Simulation summary

HSE06 predicts that MgCdO2 (P4/nmm) has a theoretical band gap of 2.16 eV.

SG4 gives Ti1 W8 (I4/mmm) a theoretical band gap of 0.00 eV.

AM05 predicts that Se4 Sn1 Tl2 Zn1 (I-42m) has a theoretical band gap of 0.43 eV.

HSE06 predicts that Li2CdSTe (P3m1) has a theoretical band gap of 2.49 eV.

TPSSh predicts that beta-oxygen (O) (at 1.5 gigapascals) has a theoretical band gap of 2.89 eV.

N12-SX gives Sc2TiZnN (P4/mmm) (-4.5% uniaxial strain along [001]) a theoretical band gap of 0.00 eV.

LDA gives C2 Fe1 Y2 (C2/m) (FM spin arrangement) a theoretical band gap of 0.00 eV.

r2SCAN predicts that Sr4Ni3PdIn4 (Pm) (-2% biaxial strain in the (010) plane) has a theoretical band gap of 0.00 eV.

LAK gives Al3 Ga1 Hg2 Te8 (C2) a theoretical band gap of 1.59 eV.

evGW0@r2SCAN predicts that PdF2-type nickel(II) fluoride (++−− spin pattern) (remark: doubtful: the step to a band edge, which was taken from another method's bands, may not hold here) has a theoretical band gap of 7.05 eV. Experimentally, NiF2 (P42/mnm) has a band gap of 9.0 eV.

r2SCAN gives In2Al3P4Sb (Imm2) a theoretical band gap of 1.32 eV.

GW (G0W0 from PBE) predicts that C<sub>16</sub>H<sub>48</sub>Ge<sub>4</sub>Ga<sub>2</sub>P<sub>2</sub> (P-1) has a theoretical band gap of 5.94 eV.

TM gives Mo3Te4 (R-3) a theoretical band gap of 0.00 eV. Experimentally, it has a band gap of 0 eV (hR15, a metal, no gap).

HSE06 gives Hf7 O16 Pb2 (R-3) a theoretical band gap of 4.52 eV.

QSGW predicts that GaBN2 (P3m1) (+2% biaxial strain in the (0001) plane) has a theoretical band gap of 5.54 eV.

WC predicts that L12 PtCo<sub>3</sub> (using the PtCu<sub>3</sub> cell parameters) has a theoretical band gap of 0.00 eV.